Within rVV10, GaIn3Te2Se2 [R3m] is found to have an atomic volume of 32.5 Å³ per atom.
ZnPt6Sb [Fm-3m] was studied in HSE, where its atomic volume equals 15.5 Å³ per atom.
Within r²SCAN, Ag6As2O6SeS [R3] is found to have an atomic volume of 17.5 Å³ per atom.
antifluorite Mg2Ge was studied in GGA-PBEsol, where its atomic volume equals 21.4 Å³ per atom.